Calculated properties

[Sr(C6H5O2)(H2O)7]+ in water, square antiprismatic, singlet, ligand bound by 1 phenolic O, protonated at phenolic O; ligand, in any protonation state: catecholate by ωB97M-V/SMD//B3LYP-D4 with no outer waters -> intrinsic atomic orbital charge on Sr 1.79 e, intrinsic atomic orbital charge on the catecholate ligand -0.86 e, mean intrinsic atomic orbital charge per water ligand 0.01 e, intrinsic atomic orbital charge on the most positive H 0.423 e